monoclinic AgRh5Co6Al4 intermetallic (space group Cm, No. 8) by HSEsol (remark: doubtful: it includes the strain energy of another functional's geometry) -> energy of mixing from Rh3Co3Al2 and Ag3Co3Al2 in the Pm structure 28.20 meV/atom